First-principles data

rev-vdW-DF2 run on dissociation of adsorbed SiFN(CH3)2 into SiN(CH3)2* and F* on Si-terminated C54 TiSi2(111) (remark: not checked against measurements) finished: reaction energy with each species adsorbed separately = 0.42 eV
r2SCAN on r2SCAN+rVV10 geometries run on amorphous-phase SiO2, reaction Si-O + H2O → Si-OH + H-O of one molecule with one Si-O bond, for cleavage of one 1.63 Å bond selected for a low transition-state energy, where the attacked Si has 4 O neighbors and the departing O has 2 Si neighbors, with an Si–O–Si angle of 117° (remark: the same calculation in r2SCAN+rVV10 missed its lab check on reaction energies; a learned potential made the glass; the attacked bond doesn't fully break) finished: ΔE_r with respect to the isolated gas molecule and the empty glass host (exothermic if < 0) = -0.03 eV
optB88-vdW//rev-vdW-DF2 run on bond scission of adsorbed CCHCHCHC that gives CCHCHCC* and H* on rhodium (211) (remark: not checked against measurements) finished: reaction energy with each species adsorbed separately = 0.52 eV
RPBE//rev-vdW-DF2 run on splitting of AlH(CH3)I* into AlHI* and CH3* on the Al3Ti(110) surface with aluminum as the outermost layer (remark: this method puts whole depositions too far uphill) finished: reaction energy with each species adsorbed separately = 0.34 eV
optB88-vdW//rev-vdW-DF2 run on bond scission of adsorbed W(C6H6)2 that gives W(C6H6)* and C6H6* on Si-terminated WSi2(112) with the tetragonal crystal structure (remark: this method puts whole depositions too far uphill) finished: reaction energy with each species adsorbed separately = -3.41 eV
r2SCAN+rVV10//rev-vdW-DF2 run on *HCN → *CH + *N on the Al/Ni-terminated NiAl(110) facet (remark: not checked against measurements) finished: reaction energy with each species adsorbed separately = -0.14 eV
HSE06-D3(BJ)//r2SCAN+rVV10 run on Si(100)-(2×1):H with one H per dimer atom, reaction MoO2Cl2 → MoOCl2* + O*, 1.18 nm² supercell (remark: not checked against measurements; the path was followed in a higher electronic state) finished: reaction energy with the products still adsorbed and the surface annealed, referenced to the separated reactants = -1.55 eV
RPBE//rev-vdW-DF2 run on surface reaction Mo(CO)3(ads) → Mo(CO)2(ads) + CO(ads) on Mo/N-terminated β-Mo2N(001) (remark: this method puts whole depositions too far uphill; the surface itself rearranges) finished: reaction energy with each species adsorbed separately = -0.78 eV
r2SCAN+rVV10 run on amorphous Y2O3, reaction Y-O + H2O → Y-OH + H-O of one molecule with one Y-O bond, at one 2.27 Å bond picked for a low product and as typical, with the attacked Y bonded to 7 O, and the leaving O to 4 Y at angles of 93°, 123° and 133° to the bond (remark: this method missed its lab check on reaction energies; a learned potential made the glass; other bonds change too; the search is unsure in glasses with a metal; the attacked bond doesn't fully break) finished: ΔE_r with respect to the isolated gas molecule and the empty glass host (exothermic if < 0) = -1.60 eV
rev-vdW-DF2 run on reaction SiHCl* → SiCl* + H* on Si-terminated ZrSi2(021) (axes c < a < b) (remark: not checked against measurements) finished: reaction energy with each species adsorbed separately = -0.63 eV
r2SCAN+rVV10 run on borosilicate glass with four B to 15 Si (modelled as Si30B8O72), reaction B-O + NH3 → B-NH2 + H-O of one molecule with one B-O bond, mean over 3 typical bonds (remark: this method missed its lab check on reaction energies; the glass is a bond-switching model) finished: ΔE_r with respect to the isolated gas molecule and the empty glass host (exothermic if < 0) = 0.19 eV
optB88-vdW//rev-vdW-DF2 run on CH* + O* → OH* + C* on the Pt(111) surface (remark: not checked against measurements) finished: reaction energy with each species adsorbed separately = 0.51 eV